compound  case  theory  remark  result
amorphous InGaZnO4 (cooled at 270 K/ps)  Zn atom (bonded to 4 O; 3.34 Å from the defect) at interstitial H (charge -1; as a hydroxyl; nearest metals In at 2.4 Å, In at 2.6 Å, Zn at 2.6 Å, Zn at 2.8 Å and Ga at 2.9 Å)  LAK on r²SCAN geometries  such values missed their lab check; a learned potential made the glass; it may ionize in a larger cell; metals trap two of the electrons, and in HSE06 such forms are almost never as stable as charge +1; includes a lasting rearrangement of the glass  QCC C_Q for Zn-67 -24.1 MHz
amorphous Ga-Zn-O with Ga:Zn = 1:5  Zn atom (bonded to 3 O; to 4 O without the defect; 2.26 Å from the defect) at interstitial H (charge -1; as a hydroxyl; nearest metals Zn at 2.3 Å, Zn at 2.4 Å, Zn at 2.6 Å, Ga at 2.6 Å and Zn at 2.6 Å)  HSE06 on r²SCAN geometries  such values missed their lab check; a learned potential made the glass; metals trap two of the electrons, and in HSE06 such forms are almost never as stable as charge +1; includes a lasting rearrangement of the glass  QCC C_Q for Zn-67 18.3 MHz
amorphous In-Zn-O with In:Zn = 2:1  Zn atom (bonded to 4 O at 1.96 to 2.03 Å), undefected host, quenched structure no. 8  DFT-r2SCAN  such values missed their lab check; a learned potential made the glass  QCC C_Q for Zn-67 11.9 MHz; ηQ 0.56
In-Ga-Zn oxide (amorphous, 2:1:2 metal atomic ratio)  Zn atom (bonded to 4 O at 1.96 to 2.00 Å), undefected host, quenched structure no. 6  HSE06 on r²SCAN geometries  such values missed their lab check; a learned potential made the glass  QCC C_Q for Zn-67 12.0 MHz
In-Ga-Zn oxide (amorphous, 1:2:1 metal atomic ratio)  Zn atom (bonded to 4 O at 1.90 to 2.02 Å), undefected host, quenched structure no. 5  DFT-r2SCAN  such values missed their lab check; a learned potential made the glass  QCC C_Q for Zn-67 17.0 MHz; ηQ 0.31
amorphous In-Zn-O with In:Zn = 1:2  Zn atom (bonded to 3 O at 1.91 to 1.93 Å), undefected host, quenched structure no. 4  HSE06 on r²SCAN geometries  such values missed their lab check; a learned potential made the glass  QCC C_Q for Zn-67 47.0 MHz
In-Ga-Zn oxide (amorphous, 2:1:1 metal atomic ratio)  Zn atom (bonded to 4 O at 1.94 to 2.01 Å), undefected host, quenched structure no. 8  HSE06 on r²SCAN geometries  such values missed their lab check; a learned potential made the glass  QCC C_Q for Zn-67 -11.0 MHz
amorphous In-Zn-O with In:Zn = 1:1  Zn atom (neighbours O at 2.01, 2.01 and 2.04 Å; H at 1.68 Å; nearest metal Zn at 2.79 Å; 1.68 Å from the defect) at an O vacancy holding one H (charge +1; as H on metal; the missing O was bonded to 2 In and 2 Zn; nearest metals Zn at 1.9 Å, In at 2.1 Å, Zn at 2.6 Å, In at 3.0 Å and In at 3.6 Å)  HSE06 on r²SCAN geometries  such values missed their lab check; a learned potential made the glass  QCC C_Q for Zn-67 -12.1 MHz; ηQ 0.59
amorphous Ga-Zn-O with Ga:Zn = 1:2  Zn atom (with a share of the trapped electrons; neighbours O at 1.89 and 1.99 Å; nearest metal Zn at 2.41 Å; 4.13 Å from the defect) at interstitial H (charge -1; as a hydroxyl; nearest metals Ga at 2.4 Å, Ga at 2.6 Å, Zn at 2.6 Å, Zn at 2.8 Å and Zn at 3.0 Å)  HSE06 on r²SCAN geometries  such values missed their lab check; a learned potential made the glass; metals trap two of the electrons, and in HSE06 such forms are almost never as stable as charge +1  QCC C_Q for Zn-67 49.1 MHz; ηQ 0.44
amorphous In-Zn-O with In:Zn = 1:5  Zn atom (bonded to 3 O; to 4 O without the defect; 1.70 Å from the defect) at an O vacancy (charge 0; the missing O was bonded to 1 In and 3 Zn; nearest metals Zn at 1.7 Å, Zn at 1.7 Å, Zn at 1.7 Å, In at 2.5 Å and In at 3.4 Å)  LAK on r²SCAN geometries  such values missed their lab check; a learned potential made the glass  QCC C_Q for Zn-67 19.6 MHz
amorphous In-Ga-Zn oxide (In:Ga:Zn = 3:2:1)  Zn atom (bonded to 4 O at 1.94 to 2.04 Å), defect-free, quenched sample 3  HSE06 on r²SCAN geometries  such values missed their lab check; a learned potential made the glass  QCC C_Q for Zn-67 9.2 MHz
amorphous Ga-Zn oxide (Ga:Zn = 2:1)  Zn atom (bonded to 4 O; 3.33 Å from the defect) at an O vacancy holding one H (charge +1; as H on metal; the missing O was bonded to 3 Ga; nearest metals Ga at 1.8 Å, Ga at 1.9 Å, Ga at 2.9 Å, Ga at 3.5 Å and Zn at 3.5 Å)  HSE06 on r²SCAN geometries  such values missed their lab check; a learned potential made the glass  QCC C_Q for Zn-67 23.7 MHz
In-Ga-Zn oxide (amorphous, 2:1:3 metal atomic ratio)  Zn atom (bonded to 4 O; 2.44 Å from the defect) at interstitial H (charge -1; as H on metal; nearest metals In at 1.8 Å, Zn at 2.4 Å, Zn at 2.5 Å, In at 2.8 Å and Zn at 3.0 Å)  LAK on r²SCAN geometries  such values missed their lab check; a learned potential made the glass; usually not the lowest form at this charge  QCC C_Q for Zn-67 27.0 MHz
amorphous In-Ga-Zn oxide (In:Ga:Zn = 1:1:2)  Zn atom (bonded to 4 O at 1.90 to 2.05 Å) (the lower in coupling of 2 such), defect-free, quenched sample 7  DFT-r2SCAN  such values missed their lab check; a learned potential made the glass  QCC C_Q for Zn-67 -21.7 MHz; ηQ 0.54
amorphous In-Ga-Zn oxide (In:Ga:Zn = 3:1:1)  Zn atom (bonded to 4 O; 2.72 Å from the defect) at an O vacancy holding two H (charge 0; as two H on metals; the missing O was bonded to 2 In and 1 Ga; nearest metals In at 1.8 Å, Ga at 2.0 Å, In at 2.9 Å, Zn at 3.1 Å and In at 3.3 Å)  HSE06 on r²SCAN geometries  such values missed their lab check; a learned potential made the glass; includes a lasting rearrangement of the glass  QCC C_Q for Zn-67 19.5 MHz
In-Ga-Zn oxide (amorphous, 3:1:2 metal atomic ratio)  Zn atom (bonded to 4 O; 2.82 Å from the defect) at interstitial H (charge -1; as a hydroxyl; nearest metals Ga at 2.3 Å, Zn at 2.5 Å, In at 2.6 Å, In at 2.8 Å and Zn at 2.8 Å)  LAK on r²SCAN geometries  such values missed their lab check; a learned potential made the glass; it may ionize in a larger cell; metals trap two of the electrons, and in HSE06 such forms are almost never as stable as charge +1  QCC C_Q for Zn-67 12.2 MHz